Calculated properties

With r2SCAN+rVV10, we obtain for Y3Sc2Sb3 (P63/mcm) a number of 5p electrons per antimony atom in filled states of 3.8 and a barycentre of the filled part of the Sb 5p band referenced to the Fermi energy of -3.34 eV. Calculations on TlSnVF6 (P1) with r2SCAN+U yield a valence band effective density of states Nv at room temperature of 8.1e+20 cm⁻³, an energy offset ΔE to the next same-spin valence band of 0.04 eV and an absolute VBM↑–VBM↓ separation of 1.26 eV.